With ωB97M-V//ωB97X-D3(BJ), we obtain for gaseous NbO(OH) (name: hydroxooxoniobium) an energy change of the cation on relaxation from the neutral geometry of -0.16 eV.
With LC-ωPBE-D3(BJ)/SMD//B3LYP-D4, we obtain for the aqueous oxidation of the Si-Si bond of Si(OSiH3)3-SiH3 (a cluster model of silicon under its native oxide) by HO2⁻ (3 more waters included explicitly, 1 mol dm⁻³ etchant, oxidation proceeds stepwise) (remark: this method missed its lab check) a free energy of the pre-reaction complex with respect to the isolated reactants at 25 °C of 30.6 kJ mol⁻¹, a ΔG(INT) vs. separated reactants (adduct, 25 °C) of 10.5 kJ mol⁻¹, a relative Gibbs energy of TS2 at 25 °C (forming Si-O, breaking Si-Si and O-O, transferring H, separated reactants = 0) of 54.1 kJ mol⁻¹ and a ΔG of the product complex vs. separated reactants (25 °C) of -540.7 kJ mol⁻¹.
Calculations on the band of the rock of CH3 bonded to C (mixed with the N-C stretch of CH2 bonded to C and N; the 2nd highest in wavenumber of 3 such; 3 modes per cell) at the reacting site after the step O-H* + Hf(NEtMe)4 → O-Hf(NEtMe)3* + HNEtMe on OH/H-terminated Si(100)-(2×1) (one of each per dimer, all OH on the same side of the dimer row) (supercell cross-section 1.2 nm²) with r2SCAN+rVV10 (remark: the product may have lower forms) yield an assigned motion's contribution to the vibrational band of 23 %.
Calculations on anatase TiO2 with 1 Zn for Ti and 2 F for O in 8 formula units (lowest arrangement found, stress-free, space group P-42m) with DFT (PBEsol) (remark: not checked against measurements) yield a lowest optical phonon frequency at q = 0 (24-atom cell, no non-analytic correction) of 63 cm-1 and a highest zone-centre optical phonon frequency in the 24-atom cell without LO-TO splitting of 851 cm-1.
Calculations on a vacancy of Si in Si2N2O (space group Cmc21) (charge -4) with DFT (r2SCAN) (remark: such values missed their lab check; the frozen core may make Si's shifts 10 to 20% too large) yield an initial-state Si 2p core-level shift ΔEB with respect to the perfect crystal for the atom at 0.5 Å from the defect centre of -3.43 eV, an initial-state Si 2p core-level binding-energy shift relative to the perfect crystal (single atom 2.7 Å from the defect center, lower value of the 2 inequivalent sites at that distance) of -3.65 eV, an initial-state Si 2p core-level binding energy shift relative to the pristine crystal for an atom 2.7 Å from the defect center (higher value of 2 inequivalent site types at that distance) of -3.40 eV, an initial-state Si 2p core-level shift ΔEB with respect to the perfect crystal for the atom at 3.3 Å from the defect centre of -2.22 eV, an initial-state Si 2p core-level shift ΔEB with respect to the perfect crystal for the atom at 3.4 Å from the defect centre of -1.98 eV and an initial-state Si 2p core-level shift ΔEB with respect to the perfect crystal for the atom at 3.8 Å from the defect centre of -3.23 eV.
With LAK, we obtain for an O vacancy in a stack of monoclinic HfO2(010) between W(110) electrodes (9.7 Å from the electrode's outer plane at interface 1, in the monoclinic HfO2, at a site bonded to 3 Hf, 9.4×10¹³ per cm²) (remark: one site in one model; not checked against measurements) an E_f(EF,electrode) relative to molecular O2 of 6.76 eV, an energy change on transferring O from this site to an interstitial site within the gate metal (negative if favorable) of 7.56 eV and an O transfer energy from this site to the nearer interface (negative = favourable) of 1.89 eV.
Calculations on vacant O site near the boundary between non-crystalline HfO2 and non-crystalline InGa3Zn2O8 (site in the amorphous HfO2 film, 5.5 Å off interface 2, CN = 4 (Hf)) with DFT (r2SCAN) (remark: one site in one model; one charge is only metastable; the same calculation in HSE06 missed its lab check) yield an Et − Ev (+1/0), a-InGa3Zn2O8 of 2.81 eV.
Calculations on a Zn atom (in C2H5Zn; bonded to C, and to 2 O of the surface) of the adsorbed product of the step O-H* + ZnEt2 → O-ZnEt* + C2H6 on hydroxylated monoclinic HfO2(-111) surface (2.3 terminal OH/nm², 2.3 bridging OH/nm²) (at a coverage of 0.76/nm²) with r2SCAN+rVV10 (remark: the product may have lower forms) yield a bond distance R(Zn–C) of 1.94 Å, a minimum Zn–O bond distance to the substrate of 1.88 Å, a longest adsorbate–surface Zn–O bond of 2.09 Å and a height along the surface normal, measured from the adsorbate-free slab's topmost heavy atom of 0.6 Å.